First-principles data

PBE run on BiSbSeTe2, isolated sheet finished: electron affinity χ = 4.49 eV
PW91 run on CdSn3O4, sheet (remark: doubtful) finished: electron affinity χ = 2.74 eV
HSEsol run on gallium monoselenide (GaSe), isolated sheet, uniaxial ε = -0.8% along the shortest lattice translation finished: electron affinity χ = 3.40 eV
PBEsol run on ZnO, sheet finished: electron affinity χ = 3.52 eV
HSE06 run on manganous iodide (MnI2), isolated sheet, same cell size and shape as MgI2 finished: electron affinity χ = 3.17 eV
HSE06 run on molybdenum(IV) selenide (MoSe2), isolated sheet, same cell size and shape as MoS2 finished: electron affinity χ = 3.62 eV
PBEsol run on SbTaC2, isolated sheet (remark: doubtful) finished: electron affinity χ = 5.02 eV
LAK run on Sc4S3Se3, isolated sheet finished: electron affinity χ = 4.90 eV